First-principles data

## trigonal Al3Ni2 in P-3m1, O atoms dispersed at random in the lattice interstices, 3.0 per 100 lattice sites, begun near sites of Ni, with those atoms pushed between the sites instead
LDA on PBEsol geometries results
remark: not fully relaxed
energy shift per interstitial if initialised instead on the learned-potential site: 0.82 eV
energy change per interstitial when started instead from the DFT-search site: 0.70 eV

## orthorhombic TiSi2 (titanium disilicide) in Cmcm, O atoms dispersed at random in the lattice interstices, defect-to-lattice-site ratio 3.0:100
LDA on PBEsol geometries results
remark: the interstitials may not be on their most stable site
change in energy per interstitial if begun instead on the site that a later DFT search found: -0.18 eV

## cubic Al3Sc (scandium trialuminide) in Pm-3m, H atoms dispersed at random in the lattice interstices, 5.8 per 100 host sites, initial site from a DFT search
r²SCAN on PBEsol geometries results
remark: the interstitials may not be on their most stable site
energy shift per interstitial if initialised instead on the learned-potential site: -0.02 eV